First-principles data

Within HSE12s, ordered Ta₀.₇₅Nb₀.₂₅Rh (I4/mmm) is found to have a lowest optical-branch frequency at the BZ center (negative for an imaginary mode) of 71.78 cm⁻¹.
Ti2Pt2GeSi (P-4m2) was studied in GGA-PBEsol, where its lowest optical-branch frequency at the BZ center (negative for an imaginary mode) equals 113.1 cm⁻¹.
Within MACE-MPA-0 (machine-learned potential), PtAu₂Zn (P4/mmm) is found to have a lowest optical-branch frequency at the BZ center (negative for an imaginary mode) of 69.66 cm⁻¹.
LiCu2BiS4 (I-42m) (-1.5% biaxial strain in the (001) plane) was studied in r²SCAN, where its lowest optical-branch frequency at the BZ center (negative for an imaginary mode) equals 70.53 cm⁻¹.
Within r²SCAN, Ga2AlNSb2 (Imm2) is found to have a lowest optical-branch frequency at the BZ center (negative for an imaginary mode) of 50.75 cm⁻¹.
Within r²SCAN, Ba₆Se₃TeS₂ (C2/m) is found to have a lowest optical-branch frequency at the BZ center (negative for an imaginary mode) of 49.53 cm⁻¹.
Within HSE, ZrCuIn₂ (P4/mmm) is found to have a lowest optical-branch frequency at the BZ center (negative for an imaginary mode) of 81.22 cm⁻¹.
Within GGA-PBEsol, LiZrRuBi (F4̄3m) is found to have a lowest optical-branch frequency at the BZ center (negative for an imaginary mode) of 152.8 cm⁻¹, a directionally averaged lattice thermal conductivity κ_L at room temperature of 9.882 W/mK, a mean κ_lat of the monoisotopic crystal at room temperature of 10.26 W/mK and an optical birefringence (extraordinary minus ordinary) of 0.000.